| compound | symmetry | case | theory | remark | result |
|---|---|---|---|---|---|
| orthorhombic FeSr4SbO8 | Cmmm, no. 65 | - | hybrid DFT (HSE06) | not the ground state | calculated largest energy gap near the Fermi level 3.220 eV; calculated energy gap between occupied and unoccupied states 3.220 eV; maximum atom-resolved spin moment 4.159 μB |
| cubic Ga6IrRuBa2 | Fm-3m, no. 225 | Hg_Ga center, 1 in 24 | DFT-PBEsol | - | substitution energy 0.51 eV |
| ZnCuPt2Sc4 | - | slab cut parallel to the (11-20) plane, about 9 Å thick ({110} on the underlying cubic axes) | HSE12s | - | average DOS within approximately ±0.2 eV of the Fermi level 0.634 states/eV per atom |
| trigonal Sn3S2Se4 | P-3m1, no. 164 | P_S center, 12.5% P | B3LYP | doubtful | calculated largest energy gap near the Fermi level 0.636 eV; calculated energy gap between occupied and unoccupied states 0.636 eV |